First-principles data

- Ca5InSi2 (space group I4/mcm): r2SCAN formation energy per atom -0.56 eV per atom
- CdP2Sr2 (space group Cmc2_1, #36): HSE06 formation energy per atom -1.02 eV per atom
- AuHg2K3Pb2 (space group C2/m, #12): r²SCAN+rVV10 formation energy per atom -0.25 eV per atom
- O3ScV (space group Cc, #9): r2SCAN (remark: the magnetic order is undecided) largest atom-resolved magnetic moment 1.46 μB, saturation magnetization 0.00 T, energy advantage of parallel spin alignment over the best alternative arrangement -0.5 meV per magnetic atom